{"compound": "3C-SiC", "space_group": "F-43m", "system": "O on C's site next to a vacancy of Si, 3C polytype, charge -1, spin 1/2, about Cs symmetry, nucleus: Si with 4 C at 1.88 to 1.89 Å, 4.63 Å from the atom with the most spin, mean of 2 alike", "method": "DD-PBE0 on HSE06 geometries", "remark": "the isotropic part lacks core polarization", "isotropic ²⁹Si hyperfine parameter A_iso [MHz]": -5.28, "anisotropic ²⁹Si hyperfine constant b (A∥ = a + 2b) [MHz]": -1.10}
{"compound": "diamond cubic Si", "space_group": "Fd-3m", "system": "interstitial Zr, charge +2, spin 1, about C3v symmetry, nucleus: Si with 4 Si at 2.34 to 2.46 Å and 1 Zr at 2.85 Å, 2.85 Å from the atom with the most spin, mean of 3 alike", "method": "HSE06", "remark": "the isotropic part lacks core polarization", "isotropic ²⁹Si hyperfine parameter A_iso [MHz]": -5.10, "anisotropic ²⁹Si hyperfine constant b (A∥ = a + 2b) [MHz]": -6.70}
{"compound": "α-quartz SiO2", "space_group": "P3221", "system": "Cr on Si's site, charge +1, spin 1/2, about C2 symmetry, nucleus: Si with 4 O at 1.59 to 1.67 Å, 3.17 Å from the atom with the most spin, mean of 2 alike", "method": "DD-PBE0 on HSE06 geometries", "remark": "the isotropic part lacks core polarization", "isotropic ²⁹Si hyperfine parameter A_iso [MHz]": -3.02, "anisotropic ²⁹Si hyperfine constant b (A∥ = a + 2b) [MHz]": -0.68}
{"compound": "β-trisilicon tetranitride", "system": "As atom occupying a N lattice site (As_N), charge -3, spin 1/2, on the N site with 3 Si at a mean 1.74 Å, about C1 symmetry, nucleus: Si with 3 N at 1.78 to 1.84 Å and 1 As at 2.33 Å, 2.33 Å from the atom with the most spin", "method": "DD-PBE0 on HSE06 geometries", "remark": "this charge is never the stable one; the isotropic part lacks core polarization", "isotropic ²⁹Si hyperfine parameter A_iso [MHz]": -239, "anisotropic ²⁹Si hyperfine constant b (A∥ = a + 2b) [MHz]": -17.9}
{"compound": "sinoite (disilicon dinitride oxide)", "system": "H–P complex (H_i–P_Si), charge -1, spin 1/2, about C1 symmetry, nucleus: Si with 1 O at 1.64 Å and 3 N at 1.70 to 1.72 Å, 2.73 Å from the atom with the most spin", "method": "r2SCAN on HSE06 geometries", "remark": "this charge is never the stable one; the isotropic part lacks core polarization", "isotropic ²⁹Si hyperfine parameter A_iso [MHz]": -20.8, "anisotropic ²⁹Si hyperfine constant b (A∥ = a + 2b) [MHz]": -1.80}